crystal, space group, theory, index of refraction, optical birefringence, measured
K3Li(SO4)2, "P-3m1, No. 164", "r2SCAN, of the electrons alone, at long wavelengths", 1.530, 0.011, -
NaMgBN2, I-4m2, "r2SCAN, of the electrons alone, at long wavelengths", 1.808, 0.234, -
ThIrSb, F-43m, "r2SCAN, of the electrons alone, at long wavelengths", 4.560, 0.000, -
calcium pyroniobate, "Cc, No. 9", "r2SCAN, of the electrons alone, at long wavelengths", 2.164, 0.071, "Ca2Nb2O7 (phase not stated): refractive index 2.16 (single crystal, middle principal value)"
LaAcF6, Pm-3, "r2SCAN, of the electrons alone, at long wavelengths", 1.710, 0.000, -
cesium tetrafluoroaurate(III), "I-4m2, No. 119", "r2SCAN, of the electrons alone, at long wavelengths", 1.379, 0.131, -
LiTlO2, "Fd-3m, No. 227", "r2SCAN, of the electrons alone", 2.215, 0.000, -
R-diniobium pentoxide, -, "r2SCAN, of the electrons alone", 2.171, 0.079, "Nb2O5 (B, C2/c): refractive index 2.64 (at 632.8 nm)"
Pb(N3)Br, "Pnma, No. 62", "r2SCAN, of the electrons alone, at long wavelengths", 2.236, 0.315, -
KTaOF4, "Immm, No. 71", "r2SCAN, of the electrons alone, at long wavelengths", 1.505, 0.288, -
K2HfO3, "Cmcm, No. 63", "r2SCAN, of the electrons alone, at long wavelengths", 1.693, 0.097, -
zinc orthosilicate, "I-42m, No. 121", "r2SCAN, of the electrons alone, at long wavelengths", 1.742, 0.011, "Zn2SiO4 (rhombohedral, R-3): size of the birefringence 0.02; Zn2SiO4 (willemite, R-3): refractive index 1.691 (at 589 nm)"